Calculated properties

LiNiVF7 (P-1) by r²SCAN+U → volume 11.0 Å3/atom
hexagonal Ti3Ru3BeGe2 (No. 189) by r2SCAN meta-GGA → formation enthalpy -0.76 eV/atom
K2PtF6 (P-3m1) by HSE06 hybrid DFT → total magnetic moment per atom 0.00 μB per atom
tetragonal Au4In (No. 87) by DFT (PBE) → volume 18.7 Å3/atom
monoclinic Mg3Rh (No. 12) by r2SCAN meta-GGA → calculated density 4.03 g/cc, cohesive energy E_c 2.98 eV/atom, density of states at the Fermi level 0.328 per eV per atom
orthorhombic La2NCl3 (No. 72) by r2SCAN meta-GGA → volume 24.7 Å3/atom
monoclinic CaMn2F6 (No. 12) by r2SCAN meta-GGA → formation enthalpy -3.31 eV/atom
cubic BaNi2F6 (No. 225) by r2SCAN meta-GGA → calculated density 4.84 g/cc, cohesive energy E_c 4.74 eV/atom
orthorhombic CsFePdF6 (No. 74) by r²SCAN+rVV10 → highest magnetic moment on any atom 3.97 μ_B, saturation magnetization 0.24 T
monoclinic Fe3SbAs2O12 (No. 13) by r²SCAN+U → volume 10.1 Å3/atom
Ba2AuBi6 (Fm-3m) by r2SCAN meta-GGA → calculated density 9.33 g/cc, formation energy with respect to competing phases 123 meV per atom, cohesive energy E_c 2.81 eV/atom, density of states at the Fermi level 0.44 per eV per atom
Ti2BeGe2 (P4/mbm) by r2SCAN meta-GGA → highest magnetic moment on any atom 0.33 μ_B, saturation magnetization 0.00 T, absolute DOS spin polarization at E_F 0.0 %, FM stabilisation energy against the most favourable competing order -5 meV per magnetic atom